First-principles data

Formula; Symmetry; Theory; Hole effective mass along b [m₀]; c-axis hole effective mass [m₀]; m_h* along a [m₀]
CuO5Se; P212121; r2SCAN; 4.7; 7.3; 18